Simulation summary

α-cristobalite SiO2(101) slab with 4.9 single Si–OH groups per square nanometer of surface, reaction O-H* + In(acac)3 → O-In(acac)2* + Hacac (first ligand exchange), calculated in a cell of 1.63 square nanometers by transition-state theory on rev-vdW-DF2//r2SCAN+rVV10 (remark: r2SCAN+rVV10 missed its lab check on barriers; a higher saddle may lie on the way; the products lie above the transition state) => log10 of the rate constant of crossing the barrier in s⁻¹ (from the adsorbed state, 100 °C) 9.0, log10 of the rate constant of crossing the barrier in s⁻¹ (from the adsorbed state, 200 °C) 9.8, log10 of the rate constant of crossing the barrier in s⁻¹ (from the adsorbed state, 300 °C) 10.3, log10 of the rate constant of crossing the barrier in s⁻¹ (from the adsorbed state, 400 °C) 10.7
surface-fluorinated rutile-type SnO2(110) with an areal F density of 9.3 nm⁻², ligand transfer F* + AlCl2(CH3) → Cl* + AlFCl(CH3), which hands Cl to a top Sn atom (originally bonded to 5 O and 1 F), simulation cell with a 1.29 nm² cross-section parallel to the surface by transition-state theory on r2SCAN+rVV10 (remark: this method missed its lab check on barriers; a lower path may exist; sensitive to the slab's thickness; the products lie above the transition state) => log10 of the rate constant of crossing the barrier in s⁻¹ (from the adsorbed state, 150 °C) 9.7, log10 of the rate constant of crossing the barrier in s⁻¹ (from the adsorbed state, 250 °C) 10.2, log10 of the rate constant of crossing the barrier in s⁻¹ (from the adsorbed state, 350 °C) 10.5
Ge(110) surface with all other surface sites capped by H, reaction GeH3* → GeH* + H2(g) (elimination from an adsorbed fragment; the group's H leaves with one of its own H atoms) at two bonded surface atoms (Ge-GeH3 and Ge-H), cell cross-section 1.36 nm² parallel to the surface by transition-state theory on RPBE//r2SCAN+rVV10 (remark: not checked against measurements; a higher saddle may lie on the way; a lower path may exist; the surface rearranged as it relaxed) => log10 of the rate constant of crossing the barrier in s⁻¹ (300 °C) 0.0, log10 of the rate constant of crossing the barrier in s⁻¹ (400 °C) 2.0, log10 of the rate constant of crossing the barrier in s⁻¹ (500 °C) 3.5
H-terminated Si(110) (one H per surface Si atom), etch step (*Si)(*SiH)2SiF + HF(g) + H2O(g) → (*Si)(*SiH)SiF2 + *SiH2 + H2O(g) (HF breaking the Si-Si chain bond, with H2O as the proton's relay), computational cell spanning 1.25 nm² in the surface plane by transition-state theory on RPBE//r2SCAN+rVV10 (remark: r2SCAN+rVV10 missed its lab check on barriers; a lower path may exist) => log10 of the rate constant of crossing the barrier in s⁻¹ (from the adsorbed state, 25 °C) -23.4, log10 of the rate constant of crossing the barrier in s⁻¹ (from the adsorbed state, 250 °C) -8.6
GaAs (111)A (clean, 2x2 reconstruction), reaction GaCl3(g) → GaCl2* + Cl* (dissociative adsorption; GaCl2 goes to the As atom and Cl to the Ga atom) at two bonded surface atoms (bare Ga and bare As), cell cross-section 1.66 nm² parallel to the surface by transition-state theory on HSE06-D3(BJ)//r2SCAN+rVV10 (remark: r2SCAN+rVV10 missed its lab check on barriers) => log10 of the rate constant of crossing the barrier in s⁻¹ (from the adsorbed state, 400 °C) 11.7, log10 of the rate constant of crossing the barrier in s⁻¹ (from the adsorbed state, 550 °C) 11.9, log10 of the rate constant of crossing the barrier in s⁻¹ (from the adsorbed state, 700 °C) 12.0
NH2/NH-terminated β-Si3N4(0001) (6.0 NH2/nm², 6.0 NH/nm²), etch step (*N)2(*NH)Si(SH) + HF(g) + H2O(g) → (*N)2SiF(SH) + *NH2 + H2O(g) (HF breaking the Si-N back bond (to *NH), with H2O as the proton's relay), computational cell spanning 1.50 nm² in the surface plane by transition-state theory on HSE06-D3(BJ)//r2SCAN+rVV10 with a ωB97M-V cluster correction (remark: r2SCAN+rVV10 missed its lab check on barriers; a higher saddle may lie on the way; a proton is already shared or passed in the adsorbed state; the path runs on past a lower adduct; the products lie above the transition state) => log10 of the rate constant of crossing the barrier in s⁻¹ (from the adsorbed state, 25 °C) -22.8, log10 of the rate constant of crossing the barrier in s⁻¹ (from the adsorbed state, 250 °C) -7.7, log10 of the rate constant of crossing the barrier in s⁻¹ (from the adsorbed state, 600 °C) 0.4
otherwise clean Si(001)-2×1, with its top layer of Ge, reaction Ga(C2H5)2* → GaC2H5* + H* + C2H4(g) (β-hydride elimination; the group's β H atom goes to a surface Ge atom that is three or more bonds from its site) at the two atoms of one dimer (Ge-Ga(C2H5)2 and Ge-H), 2.36 nm² cell by transition-state theory on r2SCAN+rVV10 (remark: not checked against measurements; the surface rearranged as it relaxed) => log10 of the rate constant of crossing the barrier in s⁻¹ (400 °C) 7.5, log10 of the rate constant of crossing the barrier in s⁻¹ (600 °C) 8.6, log10 of the rate constant of crossing the barrier in s⁻¹ (800 °C) 9.4, log10 of the rate constant of crossing the barrier in s⁻¹ (1000 °C) 9.9